Simulation summary

r2SCAN meta-GGA run on La2Pd4Pt2Ge in I4/mmm (remark: elastically unstable) finished: crystal density = 11.1 g/cm³
r2SCAN meta-GGA run on TiFeIr4Zn2 in P4/mmm finished: unscreened intraband plasma energy = 3.63 eV, lowest plasmon frequency = 20.54 eV, α_s (opaque sample) = 45 %, fraction of daylight transmitted by a 10-nm-thick film = 13 %, spectral width of the hyperbolic regime = 0.00 eV, mean imaginary part of the interband dielectric function from 800 to 2500 nm = 20
r2SCAN meta-GGA run on BaSr2CaNi in P4/mmm finished: volume-specific absorption cross-section σ_abs/V of a small sphere in H₂O (400–700 nm) = 39 μm²/μm³, volume-specific absorption cross-section σ_abs/V of a small sphere in H₂O (700–1350 nm) = 8.9 μm²/μm³
r2SCAN meta-GGA run on Ca2AcSbO6 in Pc finished: NN Sb–O separation = 1.98 Å, NN Ca–O separation = 2.26 Å, NN Ac–O separation = 2.48 Å
r2SCAN meta-GGA run on ZrCo2RuB in P4/mmm finished: V_zz at the B nucleus = 0.02 ×10²¹ V/m²
r2SCAN+rVV10 run on C10H10N2O7S2Zn2 in C2/c finished: unsigned quadrupole coupling constant (QCC) of Zn = 8.39 MHz, highest Zn NQR frequency = 2.40 MHz, V_zz at the S nucleus = -21.3 ×10²¹ V/m², S-site field-gradient asymmetry parameter = 0.03, unsigned quadrupole coupling constant (QCC) of S = 35.7 MHz, highest S NQR frequency = 17.9 MHz
r2SCAN+rVV10 run on K3LaAc2S6 in C2/m finished: hull distance = 3 meV atom⁻¹, atomization energy per atom = 4.95 eV atom⁻¹, crystal density = 4.16 g/cm³, formation energy per atom including spin-orbit coupling = -2.193 eV atom⁻¹
r2SCAN meta-GGA run on La2Pt4CuAs3 in P-4m2 finished: crystal density = 11.6 g/cm³
r2SCAN+rVV10 run on C20H17ClN2O4 in P1 finished: 11 component of the elastic stiffness tensor in Voigt notation = 17.0 GPa, 12 component of the elastic stiffness tensor in Voigt notation = 11.8 GPa, 13 component of the elastic stiffness tensor in Voigt notation = 12.3 GPa, 22 component of the elastic stiffness tensor in Voigt notation = 28.6 GPa, 23 component of the elastic stiffness tensor in Voigt notation = 15.2 GPa, 33 component of the elastic stiffness tensor in Voigt notation = 21.4 GPa
r2SCAN meta-GGA run on RuOF in P21/c finished: calculated electronic band gap = 0.00 eV
r2SCAN+U run on CsLaCoO4 in P21/m finished: separation of the two highest valence bands in the VBM spin channel = 0.01 eV
r2SCAN+rVV10 run on Y6AuTe5 in C2/m finished: Te 5p orbital occupancy per atom = 4.6, occupied Te 5p band center relative to the Fermi level = -4.31 eV